DFT results

chlorine transfer to the surface (TaCl₅* → TaCl₄* + Cl*) on Al-terminated Al₃Ta(110) with an initial Al adatom density of 17.2 nm⁻², 1.4 nm² cell; harmonic transition-state theory on rev-vdW-DF2 (remark: this method missed its lab check on clean surfaces' barriers; no saddle was found on the path; may be too fast, as any rise to the separated fragments isn't counted); log10 of the reaction probability per collision from the gas (300 °C): 0.0